Compound	Space group	Case	Theory	Result
NiBeP	No. 62	-	DFT (r2SCAN)	formation energy -0.3 eV per atom
Ru6Ag7Ge2Si3	No. 123	spin-orbit: if heavy	DFT (r2SCAN)	phonon-limited resistivity at 300 K along the best direction 7.39 μΩ cm; ratio of the highest to the lowest resistivity by direction 54.98; phonon-limited resistivity at 77 K by Ziman's formula in r2SCAN, with any correction for spin-orbit coupling 1.79 μΩ cm; rise of the phonon-limited resistivity with temperature at 300 K in r2SCAN, with any correction for spin-orbit coupling 0.362 % per K; Drude lifetime of the electrons at 300 K in r2SCAN, with any correction for spin-orbit coupling 14.4 fs; plasma energy in r2SCAN, with any correction for spin-orbit coupling 5.56 eV
NOF3	No. 160	-	r2SCAN+rVV10	bulk modulus 6 GPa
NbV2	Fd-3m	(210) surface	r2SCAN+rVV10	surface energy 3.1 J/m²
ThTe2	R-3m	-	HSE06+D3	net magnetic moment 0.0 μB per atom
TiSnF6	No. 148	(01-12) face	DFT (r2SCAN)	surface energy 0.1 J/m²
TiMoH2S2	No. 26	(111) face	r2SCAN+rVV10	surface energy 1.2 J/m²
Cu12MgAl3S15Cl	No. 160	-	DFT (r2SCAN)	volume 18 Å³ per atom
W5Si9P	No. 107	-	DFT (r2SCAN)	bulk modulus 232 GPa
1T-TiTe2	-	-	DFT (r2SCAN)	spin polarisation of the current, negative for the minority spin 0.00 %; lowest plasma frequency of any direction 1.99 eV; highest plasma frequency of any direction 3.37 eV; resistivity times mean free path 27.1 10⁻¹⁶ Ω m²; resistivity times mean free path, along the best axis 21.2 10⁻¹⁶ Ω m²; resistivity times mean free path, along the worst axis 60.7 10⁻¹⁶ Ω m²
Ti2VO6	No. 136	-	Meep, on r2SCAN+U with the gap of HSE06	wire-grid extinction ratio at 193 nm 31.6 dB; wire-grid transmittance at 193 nm 27 %
SrZrSe3	No. 62	-	r2SCAN+rVV10	density 5.36 g/cm³; energy above competing phases 0 meV/atom; cohesive energy 5.10 eV/atom
IrPS	P213	-	DFT (r2SCAN)	formation energy -0.9 eV per atom
Ac3SbO3	No. 62	-	DFT (r2SCAN)	volume 25 Å³ per atom
Co3CuAl4Si2	No. 164	-	DFT (r2SCAN)	shear modulus 104 GPa; Young's modulus 259 GPa
ZnGaPS	No. 156	-	HSE06 with spin-orbit coupling where it matters, over all directions	mean electron effective mass 0.38 electron masses